Calculations on Br substituting for O (2-fold site) in TiO2 in Pnma (1 in 16) with GGA-PBEsol yield a substitutional energy of 3.19 eV.